Q: What does DFT-r2SCAN give for a near-interface V_O plus H for Al2O3 on As-terminated In0.5Ga0.5As(001) (a-Al2O3 region, 5.2 Å from interface 1 (top face of As-terminated In0.5Ga0.5As(001) facing Al2O3)) (remark: one site in one model; shallow levels aren't counted)?
A: The stable charge across the gap of In0.5Ga0.5As is 1 e.